First-principles data

r2SCAN meta-GGA predicts that MoPt2-type VPt₂ has a highest phonon frequency of 274 cm-1, a mean phonon frequency of 154 cm-1, a Debye temperature of the mean phonon frequency of 296 K, a widest phonon gap of 0 cm-1, a zero point energy of 28.7 meV/atom and an isochoric specific heat at 298 K of 0.161 J/(g K).
r2SCAN+U gives CrHfNbO₆ (space group P4₂nm) a highest phonon frequency of 818 cm-1, a mean phonon frequency of 377 cm-1, a Debye temperature of the mean phonon frequency of 724 K, a widest phonon gap of 25 cm-1, a zero point energy of 70.2 meV/atom and an isochoric specific heat at 298 K of 0.400 J/(g K).